| compound | symmetry | case | functional | remark | result |
|---|---|---|---|---|---|
| LuCoSi | P4/nmm | - | DFT-PBEsol | - | elastic constant C33 142.2 GPa; elastic constant C44 72.76 GPa; Poisson's ratio (Hill average) 0.263; longitudinal speed of sound in a polycrystal 4.757 km/s; transverse speed of sound in a polycrystal 2.699 km/s; elastic Debye temperature 355.7 K |
| D022 NbGa₃ | - | +1.6% axial strain along [001] at fixed cross-section | PET-OMat-S (machine-learned potential) | without LO-TO splitting | highest zone-center phonon 233 cm-1 |
| InAlGa₂TeSe₃ | Cm | -0.8% (100) biaxial strain | HSE06+D3(BJ) | - | calculated band gap 1.34 eV |
| Zn₃SeTe₂ | Imm2 | - | DFT-r2SCAN | - | hole mass (harmonic mean over directions) 0.250 m_e |